DFT results

Y2AuO2 [I4/mmm] / r2SCAN / spectral extent of optical hyperbolicity 1.76 eV / average imaginary part of the interband relative permittivity (800–2500 nm) 2.9
Ti3Pt2Ga [P4/mmm] / r2SCAN / reflectivity at 450 nm 51 % / reflectivity at 550 nm 54 % / reflectivity at 633 nm 57 % / reflectivity at 650 nm 58 %
orthorhombic Zr6ON2 [Pnnm] / r2SCAN / reflectivity at 450 nm 44 % / reflectivity at 550 nm 45 % / reflectivity at 633 nm 48 % / reflectivity at 650 nm 48 %
CdSnAsP [R3m] / r2SCAN+rVV10 / avg. Bader charge (Cd) 0.60 e / avg. Bader charge (Sn) 0.85 e / avg. Bader charge (As) -0.65 e / avg. Bader charge (P) -0.80 e